First-principles data

ScThF7 [Cmme], temperature: 300 / Boltzmann equation in PET-MAD, on a structure that the potential relaxed and DFT didn't / average lattice thermal conductivity at 300 K from the Boltzmann transport equation with a machine-learned potential 3.37 W/(m K) / κ$_L$ along the highest-κ$_L$ direction (BTE, MLIP, 300 K) 4.74 W/(m K) / lowest principal lattice thermal conductivity (LTC) at 300 K from a phonon BTE calculation with a machine learning potential (MLP) 2.67 W/(m K) / ratio of maximum to minimum directional lattice thermal conductivity at 300 K from the Boltzmann transport equation with a machine learning interatomic potential 1.78 / isotopically pure mean κ$_L$ at 300 K (MLIP, BTE) 3.37 W/(m K) / mean frequency-normalised phonon linewidth at 300 K from MLIP-based Boltzmann transport 4.7 %
LaAuTe$_2$ [Pbcm, No. 57], temperature: 300 / Boltzmann equation in PET-OMat, on a structure that the potential relaxed and DFT didn't / average lattice thermal conductivity at 300 K from the Boltzmann transport equation with a machine-learned potential 0.74 W/(m K) / κ$_L$ along the highest-κ$_L$ direction (BTE, MLIP, 300 K) 0.91 W/(m K) / lowest principal lattice thermal conductivity (LTC) at 300 K from a phonon BTE calculation with a machine learning potential (MLP) 0.41 W/(m K) / ratio of maximum to minimum directional lattice thermal conductivity at 300 K from the Boltzmann transport equation with a machine learning interatomic potential 2.23 / isotopically pure mean κ$_L$ at 300 K (MLIP, BTE) 0.74 W/(m K) / mean frequency-normalised phonon linewidth at 300 K from MLIP-based Boltzmann transport 3.7 %